DFT results

Task: estimate the r²SCAN+rVV10 result for Cs2BaMnBr6 in P-3m1 (on the lattice of Cs2SrMnBr6).
Answer: net magnetic moment 0.50 μB/atom

Q: What does r²SCAN+rVV10 give for monoclinic Sn3Ge2Si3 in No. 8?
A: The volume is 25.8 Å³/atom.

Task: estimate the PBEsol result for BiCuSeO in P4/nmm.
Answer: volume 16.9 Å³/atom

Task: estimate the HISS+SOC result for monoclinic TaWNb2C4 in No. 8.
Answer: calculated band gap 0.00 eV

Task: estimate the PBEsol result for Nb2Ni2GeSi in P4mm.
Answer: volume 13.7 Å³/atom

Q: What does r2SCAN give for trigonal InLuY2Mg2 in No. 164 ((0001) biaxial strain, ε_∥ = +1.5%, ε_⊥ = 0) (remark: without LO-TO splitting)?
A: The highest zone-center phonon frequency is 241 cm-1.

Q: What does MGGAC give for trigonal TiSn4S4Se6 in No. 156?
A: The calculated band gap is 0.80 eV.

Task: estimate the r²SCAN+D3(BJ) result for rhombohedral AlBiO3 in No. 148 (using the BiGaO3 cell parameters).
Answer: lowest optical phonon at the zone centre (negative if imaginary) 108.5 cm⁻¹

Q: What does HSE06+BSE give for monoclinic Mg2Si2GeO8 in No. 5?
A: The binding energy of the lowest direct exciton is 0.748 eV and the refractive index at 589 nm with excitons is 1.824.

Task: estimate the PBEsol result for γ-Mg2SiO4 ((110) biaxial strain, ε_∥ = +3%, ε_⊥ = 0).
Answer: energy relative to the unstrained cell 21.85 meV/atom and mean in-plane stress, positive in tension 11.58 GPa

Task: estimate the HSE06 result for Sr4Se3Te in I4/mmm.
Answer: calculated smallest direct gap 2.891 eV

Task: estimate the N12 result for rock salt TaC in No. 225.
Answer: density of states within about 0.2 eV of the Fermi level 0.302 states/eV per atom and mean Fermi velocity 9.730 10⁵ m/s

Task: estimate the r2SCAN result for cubic RuTiWV in No. 216.
Answer: volume 14.5 Å³/atom

Task: estimate the PBEsol result for cubic Ca3SrSe4 in No. 221.
Answer: shear modulus (Hill average) 32.99 GPa, Young's modulus (Hill average) 81.21 GPa, highest zone-centre vibration of the computed cell 187.6 cm⁻¹, energy of mixing from SrSe and CaSe in the Fm-3m structure 20.54 meV/atom, Poisson's ratio (Hill average) 0.231 and longitudinal speed of sound in a polycrystal 4.791 km/s

Q: What does mBEEF give for α-GeTe in R3m (+1% biaxial strain in the (0001) plane) (remark: doubtful: the cell may not be fully relaxed)?
A: The energy relative to the unstrained cell is 7.236 meV/atom and the mean in-plane stress, positive in tension is 0.460 GPa.

Q: What does PBEsol give for tetragonal Cu4Ca4Sb3As in No. 107?
A: The volume is 21.4 Å³/atom.

Task: estimate the TM result for tetragonal Zn3Mg2Te5 in No. 119 (remark: doubtful: it includes the strain energy of another functional's geometry).
Answer: formation energy -0.53 eV/atom

Q: What does OFR2 give for orthorhombic Ni2Mo in No. 63?
A: The formation energy is -0.08 eV/atom.

Q: What does SOGGA11 give for cubic FeSi in No. 221 (remark: doubtful: the average over energy may be far from the value at the Fermi level itself, and can even change the other way)?
A: The density of states within about 0.4 eV of the Fermi level is 0.486 states/eV per atom.

Task: estimate the LDA (VWN) result for Pb2HgO2I2 in C2/m.
Answer: calculated smallest direct gap 1.851 eV

Task: estimate the r²SCAN+rVV10 result for monoclinic AuSbO4 in No. 15.
Answer: calculated band gap 2.32 eV

Q: What does HSE06 give for rhombohedral Sc2CS in No. 160?
A: The calculated band gap is 0.93 eV.

Task: estimate the r2SCAN result for monoclinic CdPO2Cl in No. 11.
Answer: density 4.281 g/cm³, mean distance to the nearest neighbour 1.972 Å, lattice constant a 6.427 Å, lattice constant b 3.872 Å, lattice constant c 6.777 Å and β of the conventional cell 104.2 °

Q: What does MACE-MPA-0 (machine-learned potential) give for Ga2AlP2N in Imm2?
A: The volume is 17.0 Å³/atom.

Q: What does PET-OMAD-S (machine-learned potential) give for trigonal MoWTa2N4 in No. 156?
A: The elastic constant C44 is 229.1 GPa, the Poisson's ratio (Hill average) is 0.244, the longitudinal speed of sound in a polycrystal is 6.639 km/s, the transverse speed of sound in a polycrystal is 3.863 km/s and the elastic Debye temperature is 587.2 K.

Task: estimate the r2SCAN result for monoclinic ScZr5C3 in No. 8.
Answer: mean distance from Sc to its 3 nearest neighbours 2.311 Å and mean distance from Zr to its 3 nearest neighbours 2.292 Å

Q: What does rev-vdW-DF2 give for CsRb2KS2 in P-4m2 (+1.2% uniaxial strain along [100])?
A: The calculated smallest direct gap is 1.839 eV.

Task: estimate the LDA result for triclinic HgHCl in No. 1.
Answer: hole mass (harmonic mean over directions) 1.536 m_e

Task: estimate the r2SCAN result for rhombohedral InB4NP4 in No. 160.
Answer: lowest optical phonon at the zone centre (negative if imaginary) 86.24 cm⁻¹

Q: What does OFR2 give for orthorhombic MoVP2 in No. 25 (m/n superlattice, m = 3, n = 3) (remark: doubtful: it includes the strain energy of another functional's geometry)?
A: The formation energy is -0.76 eV/atom.

Task: estimate the GFN1-xTB (tight binding) result for trigonal Al2GaP3 in No. 156 (uniaxial strain ε = +3% along [0001]).
Answer: energy relative to the unstrained cell 6.902 meV/atom and uniaxial stress, positive in tension 3.432 GPa

Q: What does PET-MAD-S 1.6 (machine-learned potential) give for tetragonal TiYSb in No. 129?
A: The shear modulus (Hill average) is 40.94 GPa, the Young's modulus (Hill average) is 104.3 GPa, the elastic constant C11 is 106.5 GPa, the elastic constant C12 is 70.53 GPa, the elastic constant C13 is 48.12 GPa and the elastic constant C33 is 146.0 GPa.